r2SCAN predicts that a (10-10)-oriented surface of Ru3YbB2 (P6/mmm) (YbRu-terminated, with B beneath) has a work function of 3.8 eV.